Simulation summary

PBEsol ΔSCF on r2SCAN+rVV10 geometries gives a surface O atom (bonded to Si, and to Si of the adsorbate; 0.1 Å above the adsorbate-free surface's top heavy atom) beside the adsorbed product of the step O-SiH2(NEt2)* + H → O-SiH(NEt2)* + H2 (earlier: SiH2(NEt2)2 binds at O-H and loses NEt2 as HNEt2) on α-cristobalite SiO2(101) slab with single (Q3) silanols at a coverage of 4.9 nm⁻² (adsorption density 0.61 nm⁻²) (remark: its lab check passed, but had no case like this; the product may have lower forms) a BE(O 1s) relative to E_vac of the surface prior to adsorption (single-line experimental calibration) of 537.79 eV and an oxygen 1s core-electron binding energy shift (ΔCEBE) from the same level in the substrate of -0.15 eV.